Simulation summary

| Formula | Symmetry | System | Theory | Remark | Result |
|---|---|---|---|---|---|
| rhombohedral Al3LuO6 | R3 | on the lattice of GaAl3O6 | MACE-MPA-0 (machine-learned potential) | without LO-TO splitting | highest zone-center phonon frequency 809 cm⁻¹ |
| rhombohedral NbBiLi2S6 | R-3 | on the lattice of Li2TaNbS6 | DFT-PBEsol | - | density of states within about 0.2 eV of the Fermi level 0.551 states/eV per atom |
| Co3Fe | Pm-3m | on the lattice of Pt3Fe | PW91 | - | mean Fermi velocity 2.690 10⁵ m/s; spin polarisation near the Fermi level -72.67 %; largest spin moment on one atom 2.920 μB |
| ZrTiPd2Si4 | Pm | +2% biaxial strain in the (100) plane | DFT-PBEsol | - | volume 15.7 Å³ per atom |